Compound & Symmetry & Case & Theory & Remark & Vacuum work function [eV] & lab value \\
\hline
Mn2Au5 & C2/m & (100) surface, 13.5 Å film & LDA & - & 4.88 & - \\
CrB-type CaSi(001) slab & - & t_film = 9.7 Å & PBE & - & 3.05 & - \\
BaPtSi & - & (001) film, about 10 Å thick, orientation given in the ordered crystal's axes, with silver in place of the outermost platinum & LDA & - & 3.21 & - \\
HfCoNiSi2 & I-4m2 & (100) surface, 5.6 Å film & r²SCAN & doubtful & 4.72 & - \\
TiN(001) slab & - & t_film = 6.4 Å & RPBE & - & 2.72 & TiN (Fm-3m): work function = 4.6 eV \\
CuSn3O4 & Pmm2, orthorhombic & sheet, 3L & PBE+D3(BJ) & doubtful & 4.60 & - \\
Au2AgSn(001) slab & Cmcm, orthorhombic & t_film = 7.4 Å & r2SCAN+D3(BJ) & - & 4.62 & - \\
NiSBr & Pmmn, orthorhombic & sheet, 1 ML & LDA & - & 5.67 & - \\
Li2RhPtGa4(10-10) slab & R-3m, rhombohedral & t_film = 6.3 Å & PBE & - & 4.10 & - \\
HfTiSi4(110) slab & F222, orthorhombic & t_film = 4.3 Å & PBE & - & 3.61 & - \\
TiNbRu2(110) slab & P4/mmm, tetragonal & t_film = 8.6 Å & PBEsol & - & 4.54 & - \\
HfTiN(100) slab & Pmn21, orthorhombic & t_film = 7.8 Å & AM05 & - & 2.60 & - \\